Task: estimate the r²SCAN result for PrPd4Ag in P4/mmm.
Answer: shear modulus μ 44 GPa and Young's modulus 119 GPa

Q: What does r2SCAN+rVV10 give for CaZn2Te3 in Cc?
A: The shear modulus μ is 10 GPa and the Young's modulus is 27 GPa.

Q: What does r2SCAN+U give for MgFeTi(PO$_4$)$_3$ in R3c, #161?
A: The shear modulus μ is 65 GPa and the Young's modulus is 168 GPa.

Q: What does r²SCAN give for the lutetium magnesium germanide Lu$_4$MgGe$_4$ in Pnma, #62?
A: The shear modulus μ is 45 GPa and the Young's modulus is 115 GPa.

Q: What does r2SCAN+U+rVV10 give for the lithium manganese chloride Li$_3$Mn$_2$Cl$_8$ in C2/m, #12?
A: The shear modulus μ is 13 GPa and the Young's modulus is 33 GPa.

Q: What does r²SCAN give for DyFe2B2 in I4/mmm?
A: The shear modulus μ is 86 GPa and the Young's modulus is 214 GPa.

Q: What does r2SCAN+rVV10 give for the magnesium beryllium sulfide MgBeS$_2$ in I-42d, #122?
A: The shear modulus μ is 36 GPa and the Young's modulus is 92 GPa.

Q: What does r²SCAN give for Na2BaGeO4 in I-42m?
A: The shear modulus μ is 32 GPa and the Young's modulus is 83 GPa.

Q: What does r2SCAN+rVV10 give for Cd$_2$Ge$_2$Sb$_3$P in C2, #5?
A: The shear modulus μ is 26 GPa and the Young's modulus is 67 GPa.

Task: estimate the r2SCAN+rVV10 result for intermetallic Y$_2$AuSn in Fm-3m, #225.
Answer: shear modulus μ 24 GPa and Young's modulus 66 GPa

Q: What does GGA-PBEsol give for the magnesium iridium germanide Mg$_2$Ir$_2$Ge in Immm, #71?
A: The shear modulus μ is 56 GPa and the Young's modulus is 148 GPa.

Q: What does r²SCAN give for Li$_2$CaGeO$_4$ in I-42m, #121?
A: The shear modulus μ is 51 GPa and the Young's modulus is 130 GPa.

Q: What does r²SCAN give for TiCrIr2B2 in P-62m?
A: The shear modulus μ is 158 GPa and the Young's modulus is 396 GPa.

Q: What does r²SCAN give for intermetallic Cu$_7$Ag in Fm-3m, #225?
A: The shear modulus μ is 52 GPa and the Young's modulus is 140 GPa.

Q: What does GGA-PBEsol give for intermetallic Nb$_2$Co$_3$Ga$_2$ in R3m, #160?
A: The shear modulus μ is 60 GPa and the Young's modulus is 163 GPa.

Task: estimate the r2SCAN+rVV10 result for In5As3Se3 in Pmm2.
Answer: shear modulus μ 17 GPa and Young's modulus 45 GPa

Q: What does r2SCAN+rVV10 give for stibioclaudetite (SbAsO$_3$) in P2$_1$/c, #14?
A: The shear modulus μ is 19 GPa and the Young's modulus is 45 GPa.

Task: estimate the r2SCAN+rVV10 result for InAs4Te7 in P-3m1.
Answer: shear modulus μ 21 GPa and Young's modulus 52 GPa

Task: estimate the r2SCAN+U+rVV10 result for the lithium copper iron oxide Li$_5$Cu$_2$Fe$_5$O$_{12}$ in Imm2, #44.
Answer: shear modulus μ 86 GPa and Young's modulus 216 GPa

Task: estimate the r²SCAN result for β-MnB.
Answer: shear modulus μ 194 GPa and Young's modulus 471 GPa

Task: estimate the r²SCAN result for Ti5VFe4 in P4/mmm.
Answer: shear modulus μ 99 GPa and Young's modulus 249 GPa

Task: estimate the r2SCAN+rVV10 result for Laves phase CsBi2 in Fd-3m.
Answer: shear modulus μ 13 GPa and Young's modulus 33 GPa

Q: What does r2SCAN+U give for the copper scandium oxide Cu$_2$Sc$_2$O$_5$ in Pna2$_1$, #33?
A: The shear modulus μ is 69 GPa and the Young's modulus is 182 GPa.

Task: estimate the r2SCAN+rVV10 result for Cs2Ga6Ge3Te14 in P-3m1.
Answer: shear modulus μ 13 GPa and Young's modulus 34 GPa